Computed values

When Mn<sub>4</sub>P<sub>6</sub>ON<sub>12</sub> in I-43m is calculated with DFT (r2SCAN), the magnetization M is 0.00 Bohr magnetons per atom.
We ran r2SCAN+U on Pu(HF<sub>2</sub>)F<sub>2</sub> in Cmcm and found that its magnetization M is 0.00 Bohr magnetons per atom.
When ZrFeCoP2 in I-4m2 is calculated with DFT (r2SCAN), the magnetization M is 0.00 Bohr magnetons per atom.
When the yttrium bismuth iron oxide Y<sub>2</sub>BiFeO<sub>7</sub> in Imma is calculated with r2SCAN+U, the magnetization M is 0.00 Bohr magnetons per atom.
We ran DFT (r2SCAN) on MnFe4Pd15 in P4/mmm and found that its magnetization M is 1.13 Bohr magnetons per atom.
When Sr2NiO3Cl in P4/nmm is calculated with r2SCAN+U, the magnetization M is 0.14 Bohr magnetons per atom.
When the Yb-Ni compound YbNi in Pnma is calculated with DFT (r2SCAN), the magnetization M is 0.00 Bohr magnetons per atom.
We ran DFT (r2SCAN) on the manganese cobalt aluminum germanide Mn<sub>2</sub>Co<sub>4</sub>AlGe in R-3m and found that its magnetization M is 1.14 Bohr magnetons per atom.
When the magnesium manganese indium sulfide MgMnInS<sub>4</sub> in Imma is calculated with DFT (r2SCAN), the magnetization M is 0.57 Bohr magnetons per atom.
We ran r2SCAN+rVV10 on Cu4Ge3SiO12 in Pmm2 and found that its magnetization M is 0.00 Bohr magnetons per atom.
We ran r2SCAN+U on V2WO6 in P42/mnm and found that its magnetization M is 0.00 Bohr magnetons per atom.
When the Cr-Au-Sn compound CrAuSn<sub>4</sub> in P4/mcc is calculated with DFT (r2SCAN), the magnetization M is 0.00 Bohr magnetons per atom.
We ran DFT (r2SCAN) on the yttrium scandium bismuth phosphide Y<sub>2</sub>Sc<sub>2</sub>BiP in I4mm and found that its magnetization M is 0.00 Bohr magnetons per atom.
We ran r2SCAN+rVV10 on the potassium cerium yttrium sulfide K<sub>3</sub>CeY<sub>2</sub>S<sub>6</sub> in C2/m and found that its magnetization M is 0.08 Bohr magnetons per atom.
We ran DFT (r2SCAN) on CrNi15Cu4 in P4/mmm and found that its magnetization M is 0.38 Bohr magnetons per atom.
When the rubidium thallium nickel chloride RbTlNiCl<sub>6</sub> in P312 is calculated with r2SCAN+U+rVV10, the magnetization M is 0.22 Bohr magnetons per atom.
We ran r2SCAN+U on Li2PbCuF8 in Cmmm and found that its magnetization M is 0.00 Bohr magnetons per atom.
When Tl<sub>2</sub>MnGeF<sub>6</sub> in Fm-3m is calculated with r2SCAN+U, the magnetization M is 0.00 Bohr magnetons per atom.
We ran DFT (r2SCAN) on the zirconium nickel copper phosphide Zr<sub>4</sub>NiCuP<sub>2</sub> in Pm and found that its magnetization M is 0.07 Bohr magnetons per atom.
We ran r2SCAN+rVV10 on the cesium sodium manganese selenide CsNaMnSe<sub>3</sub> in P2<sub>1</sub>/m and found that its magnetization M is 0.50 Bohr magnetons per atom.
When the strontium indium molybdenum oxide Sr<sub>2</sub>InMoO<sub>6</sub> in P2<sub>1</sub>/c is calculated with r2SCAN+U, the magnetization M is 0.10 Bohr magnetons per atom.
When KV(SO<sub>4</sub>)<sub>2</sub> in C2/m is calculated with r2SCAN+U, the magnetization M is 0.00 Bohr magnetons per atom.
We ran r2SCAN+rVV10 on the yttrium scandium telluride YScTe<sub>2</sub> in Imm2 and found that its magnetization M is 0.44 Bohr magnetons per atom.
When MnH2Cl4 in C2/m is calculated with r2SCAN+U+rVV10, the magnetization M is 0.00 Bohr magnetons per atom.